Q: What does PBEsol give for a perovskite BaZrO3 supercell of 8 formula units with 1 Zr replaced by Mg and 1 O removed (zero-stress geometry with Cm symmetry, lowest-energy atomic arrangement found, axes chosen so that apc ≤ bpc ≤ cpc) (remark: not checked against measurements; functionals disagree on whether it's polar; includes local shifts around the defects)?
A: The average Zr polar off-centering along a is 0.004 Å, the mean polar displacement Δ_Zr along b is 0.004 Å and the mean polar off-centring of zirconium along the c axis is 0.047 Å.

Task: estimate the PBEsol result for a perovskite SrZrO3 supercell of 8 formula units with 1 Zr replaced by Mg and 1 O removed (lowest-energy configuration found, zero stress, space group P1, pseudocubic axes with a ≤ b ≤ c) (remark: not checked against measurements; includes local shifts around the defects).
Answer: average Zr polar off-centering along a 0.014 Å, mean polar displacement Δ_Zr along b 0.040 Å and mean polar off-centring of zirconium along the c axis 0.007 Å

Q: What does LDA give for a perovskite SrZrO3 supercell of 8 formula units with 2 Zr replaced by Sc and 1 O removed (lowest in energy of the configurations tested, no applied stress, space group Pm, referred to pseudocubic axes a ≤ b ≤ c) (remark: not checked against measurements; includes local shifts around the defects)?
A: The average Zr polar off-centering along a is 0.000 Å, the mean polar displacement Δ_Zr along b is 0.022 Å, the mean polar off-centring of zirconium along the c axis is 0.017 Å and the polarization P from ionic displacements and formal charges is 2.4 μC/cm².